Simulation summary

r2SCAN run on NaGaGe (P63/mmc) finished: formation enthalpy = -0.22 eV atom⁻¹
PBEsol+D3(BJ) run on RbNaZnS2 (C2/c) (remark: doubtful: it includes the strain energy of another functional's geometry) finished: formation enthalpy = -1.17 eV atom⁻¹
PBEsol run on ScAgPtZn (F-43m) finished: formation enthalpy = -0.61 eV atom⁻¹
PBEsol+D3(BJ) run on Sn3H12GaN (R3m) (remark: doubtful: it includes the strain energy of another functional's geometry) finished: formation enthalpy = 0.16 eV atom⁻¹
r2SCAN run on Si3Ge4 (R-3m) finished: formation enthalpy = 0.01 eV atom⁻¹
LDA run on BiCuOS (P4/nmm) (remark: doubtful: it includes the strain energy of another functional's geometry) finished: formation enthalpy = -0.90 eV atom⁻¹
AM05 run on beta-Nb2C (P-31m) (remark: doubtful: it includes the strain energy of another functional's geometry) finished: formation enthalpy = -0.57 eV atom⁻¹; vs experimental value: Nb2C (phase not stated): formation enthalpy = -194.97 kJ/mol (298 K)
PBEsol run on In2GaAl2N5 (R3m) finished: formation enthalpy = -0.59 eV atom⁻¹
vdW-DF2 run on CdHgZn2S4 (P-42m) finished: formation enthalpy = -0.67 eV atom⁻¹
r2SCAN run on ordered Hg0.5Zn0.5Te (R3m) finished: formation enthalpy = -0.36 eV atom⁻¹
PET-OMAD-S (machine-learned potential) run on MoAl5 (R-3c) finished: formation enthalpy = -0.23 eV atom⁻¹
HSE06 run on SrTi2C2 (I4/mmm) finished: formation enthalpy = -0.29 eV atom⁻¹
r2SCAN run on Y2CuGa3 (Cm) (remark: doubtful) finished: formation enthalpy = -0.68 eV atom⁻¹
BEEF-vdW run on InGa6Sb7 (I-4m2) finished: formation enthalpy = -0.15 eV atom⁻¹
r2SCAN run on Fe3Si4 (I4/mmm) finished: formation enthalpy = -0.15 eV atom⁻¹
SCAN+rVV10 run on Zr4Ga2CN (P-3m1) (remark: doubtful: it includes the strain energy of another functional's geometry) finished: formation enthalpy = -1.11 eV atom⁻¹
RPA@r2SCAN run on ScPS (P4/nmm) finished: formation enthalpy = -1.58 eV atom⁻¹
LDA run on CdGa2SnO6 (P-3m1) (remark: doubtful: it includes the strain energy of another functional's geometry) finished: formation enthalpy = -1.77 eV atom⁻¹
PBEsol run on Ta4NbCN4 (P3m1) finished: formation enthalpy = -1.13 eV atom⁻¹
r2SCAN run on K2BaPtO4 (I-4m2) finished: formation enthalpy = -1.58 eV atom⁻¹
HSE06+D3(BJ) run on GaS (R3m) (remark: doubtful: it includes the strain energy of another functional's geometry) finished: formation enthalpy = -0.83 eV atom⁻¹; vs experimental value: GaS (P63/mmc): formation enthalpy = -50 kcal/mol, or -1.08 eV/atom (298 K)
PET-OMat-S (machine-learned potential) run on Ca2AuAs (Fm-3m) finished: formation enthalpy = -0.98 eV atom⁻¹
PBEsol run on CuCNS (P6_3mc) finished: formation enthalpy = 0.16 eV atom⁻¹
r2SCAN+rVV10 run on Hf2Al (P-62m) finished: formation enthalpy = -0.22 eV atom⁻¹